First-principles data

TaTiMo2 (C2/m)
functional: r2SCAN meta-GGA
density of states N(E) averaged over approximately EF ± 0.2 eV: 1.049 states/eV per atom
mean Fermi velocity ⟨vF⟩: 4.677 10⁵ m/s
free-carrier plasma energy averaged over all directions: 6.997 eV
product of resistivity and electron mean free path, averaged over directions: 5.802 10⁻¹⁶ Ω m²

GeTa2C2Sn (I-4m2)
functional: HISS
density of states N(E) averaged over approximately EF ± 0.2 eV: 0.543 states/eV per atom

SrRuRhSi₂ (I4̄m2)
functional: MS-PBEl
density of states N(E) averaged over approximately EF ± 0.2 eV: 0.442 states/eV per atom

Heusler MnCo₂Si (Fm3̄m), +3% biaxial strain in the (110) plane
functional: r2SCAN meta-GGA
density of states N(E) averaged over approximately EF ± 0.2 eV: 0.299 states/eV per atom
mean Fermi velocity ⟨vF⟩: 5.409 10⁵ m/s
spin polarization near the Fermi level: 92.43 %
max. atomic spin moment ms: 3.209 μ_B
strain energy: 26.19 meV/atom
mean in-plane stress σ∥ (positive = tensile): 11.98 GPa
lab value: unstrained MnCo2Si (L21, Fm-3m): ordered moment = 3.6 μB (for Mn)

TiAl5 (Amm2)
functional: WC
density of states N(E) averaged over approximately EF ± 0.2 eV: 0.584 states/eV per atom

Ti₄Cu (I4/m)
functional: vdW-DF-cx
density of states N(E) averaged over approximately EF ± 0.2 eV: 1.494 states/eV per atom

Ca₂AuSb (P4/mmm)
functional: AM05
density of states N(E) averaged over approximately EF ± 0.2 eV: 0.302 states/eV per atom
mean Fermi velocity ⟨vF⟩: 6.648 10⁵ m/s

η-Ti₃N₂
functional: SOGGA
density of states N(E) averaged over approximately EF ± 0.2 eV: 0.527 states/eV per atom